[DFT-PBEsol] KAg2BN2 [I4/mmm]: formation energy = 0.08 eV/atom
[DFT-PBEsol] ZrGeSi2O8 [P3m1], on the lattice of TiGeSi2O8: hole mass (harmonic mean over directions) = 2.120 m_e
[DFT (r2SCAN)] Sn2SiGe3 [Cm], +0.5% uniaxial strain along [010]: lattice constant a = 15.63 Å, lattice constant b = 4.191 Å, lattice constant c = 9.962 Å, density = 5.120 g/cm³, mean distance to the nearest neighbour = 2.504 Å, shortest distance from Ge to its first shell of neighbours = 2.386 Å
[DFT-PBE] Pb2Sn4S3Se3 [P2/m]: theoretical band gap = 0.00 eV